DFT results

Calculations on a surface Zn atom (bonded to 3 F and O, and to F of the adsorbate; 1.2 Å below the adsorbate-free surface's top heavy atom) beside reacted NF3 (split into NO (with O from the slab, with no bond to the surface) and 3 × F (on Zn)) on fluorinated wurtzite ZnO(10$\bar{1}$0) with 11.9 F per nm² (surface coverage 0.75 nm⁻²) with r2SCAN ΔSCF on r2SCAN+rVV10 geometries (remark: its lab check passed, but had no case like this; the surface is metastable, as it has a lower form; its calibration, in a metal, may not carry over; other products may be lower) yield a Zn 2p3/2 core-level binding energy (CLBE, from the surface's pre-adsorption vacuum level, aligned to one measured peak) of 1028.55 eV.